Calculated properties

[RPA on RPBE's orbitals, for r²SCAN+rVV10's lowest face] ordered In₀.₅Al₀.₅O (R3̄m): surface energy γ (RPA) = 0.71 J m-2
[r²SCAN+rVV10] magnesite (magnesium carbonate): STH binding energy = 0.84 eV, hole polaron level depth (ε_pol − E_VBM) = 2.13 eV
[r²SCAN] Hf₃Pd₂Te (I4/mmm) (remark: the magnetic order is undecided): maximum local magnetic moment = 0.31 Bohr magnetons, μ_0M = 0.00 T, absolute value of the spin polarization at E_F = 0.00 %, energy by which FM order is favored over the best competing order = -11 meV per magnetic atom
[GGA-PBEsol] Zr3Ir3GaSi2 (P-62m): calculated band gap = 0.00 eV
[r²SCAN] SrRu₂O₆ (P3̄1m): net spin moment = 0.00 μ_B/atom
[r²SCAN] MgCdPtO₄ (Imma): ρ_calc = 7.74 g/cc, energy above the convex hull of competing phases = -2 meV per atom, cohesive energy = 4.35 eV atom⁻¹
[r²SCAN] TiPt₅Al (P4/mmm), (1 1 3)-oriented surface: workfunction = 5.04 eV
[r²SCAN] Ga₂GeSe (I4̄2d): ρ_calc = 5.08 g/cc, energy above the convex hull of competing phases = -8 meV per atom, cohesive energy = 3.37 eV atom⁻¹
[r²SCAN+rVV10] Cs₄Li₃TaAs₄ (I4̄2m): modulus of elasticity in shear = 15 GPa, Young's modulus = 38 GPa
[r²SCAN] YAu₃ (I4/mmm): heat of formation = -0.71 eV atom⁻¹
[r²SCAN+rVV10] Zn(OH)₂ (zinc hydroxide) (P3̄m1): incompressibility = 68 GPa
[r²SCAN] Ga2S3 (C2221), (310) surface: specific surface energy = 0.39 J m-2
[HSE] CsAuSn₁₅Te₁₅ (P1): calculated band gap = 0.33 eV
[r²SCAN] LuIn₃O₆ (I2₁2₁2₁): average volume per atom = 13.4 Å^3/atom
[r²SCAN] Mg5InGa6Al3Te20 (C2): heat of formation = -0.63 eV atom⁻¹
[r²SCAN+rVV10] NaBiSn3(PO4)6 (R3): modulus of elasticity in shear = 43 GPa, Young's modulus = 107 GPa